First-principles data

r2SCAN run on NdPd2Si (No. 62), (201) facet finished: work function = 3.68 eV
r2SCAN run on LaPt5Ge2 (No. 139), (001) facet finished: work function = 4.97 eV